Computed values

At the DFT-r2SCAN level, CdZnS2 in P3m1 (P3m1 order with 38% unlike pairs) shows an E_f of -0.85 eV per atom.
At the LAK level, SnGeSi in Pm (remark: doubtful: it includes the strain energy of another functional's geometry) shows an E_f of 0.12 eV per atom.
According to DFT-PBEsol, AgCuAl in Imm2 (remark: doubtful: it includes the strain energy of another functional's geometry) has an E_f of -0.11 eV per atom.
According to DFT-PBE, CaCdIn10 in P6/mmm has an E_f of 0.03 eV per atom.
At the rev-vdW-DF2 level, ordered Y5Ge1.5Si1.5 in P-62m (remark: doubtful: it includes the strain energy of another functional's geometry) shows an E_f of -0.81 eV per atom.
At the DFT-r2SCAN level, HgBiO2 in P2_1/m (remark: doubtful: it includes the strain energy of another functional's geometry) shows an E_f of -0.84 eV per atom.
According to DFT-PBE, Mg2HfGeO6 in R3 has an E_f of -2.57 eV per atom.
According to DFT-PBEsol, Pt2Ni2SiGe3 in Pm has an E_f of -0.49 eV per atom.
At the DFT (LDA) level, Sn2Ge2Se3Te in P4/mmm shows an E_f of -0.21 eV per atom.
At the DFT-PBEsol level, HfZr2TiN4 in Cccm shows an E_f of -1.90 eV per atom.
At the DFT-PBEsol level, PbSi2Ge3 in P3m1 shows an E_f of 0.20 eV per atom.
According to MACE-MPA-0 (machine-learned potential), 1T-CrTe2 in P-3m1 (remark: doubtful: it includes the strain energy of another functional's geometry) has an E_f of -0.21 eV per atom.
At the DFT-r2SCAN level, Ca2MgH4Bi2O10 in P-1 (remark: doubtful: it includes the strain energy of another functional's geometry) shows an E_f of -1.67 eV per atom.
According to DFT (LDA), ordered Mg0.5Zn0.5O in P3m1 has an E_f of -2.38 eV per atom.
At the DFT-PBEsol level, ordered HgS0.2Se0.8 in R3m shows an E_f of -0.19 eV per atom.
At the AM05 level, FeCoPt2 in I-4m2 (remark: doubtful: it includes the strain energy of another functional's geometry) shows an E_f of -0.09 eV per atom.
According to DFT (LDA), BaPb2Bi2 in P-3m1 has an E_f of -0.34 eV per atom.
At the DFT-PBE level, HfNbO4 in I4_1md shows an E_f of -2.95 eV per atom.
According to PET-OMat-S (machine-learned potential), CdTiNSb in P3m1 has an E_f of -0.05 eV per atom.
According to MACE-MPA-0+D3(BJ) (machine-learned potential), ScTiTaO6 in P42nm has an E_f of -3.32 eV per atom.
According to DFT (LDA), AgAuPd2In8 in P422 (remark: doubtful: it includes the strain energy of another functional's geometry) has an E_f of -0.28 eV per atom.
At the PET-OMAD-S (machine-learned potential) level, Cd4Sn2S4TeSe in Amm2 shows an E_f of -0.44 eV per atom.
According to r2SCAN+rVV10, Pd3CoSe2Te2 in P3m1 (remark: doubtful: it includes the strain energy of another functional's geometry) has an E_f of -0.23 eV per atom.
At the DFT-PBE level, ZrMoNi6 in Pmm2 shows an E_f of -0.27 eV per atom.